Calculated properties

Calculations on an S atom (in F3S; bonded to 3 F, and to C of the surface) of reacted SF4 (split into CH3F3S (with CH3 from the slab, with no bond to the surface) and F (on Si)) on α-cristobalite SiO2(101) with 2.4 OSiMe3 and 2.4 OH per nm² (coverage 0.61 per nm²) with r2SCAN+rVV10 (remark: one of several forms of this termination; other products may be lower) yield a shortest S–F bond length of 1.59 angstrom, a d$_{max}$(S–F) of 1.73 angstrom, an interatomic distance of the S-C bond (adsorbate to substrate) of 1.79 angstrom and a height along the surface normal, measured from the adsorbate-free slab's topmost heavy atom of 0.7 angstrom.